Formula; System; Method; Remark; Quadrupole coupling C_Q of ¹⁷O [MHz]
a-InGaZnO₄ (cooling rate 270 K/ps); O atom (bonded to 3 In at 2.07 to 2.14 Å), pristine structure from quench run 2; HSE06 on r²SCAN geometries; "such values missed their lab check; a learned potential made the glass"; 5.64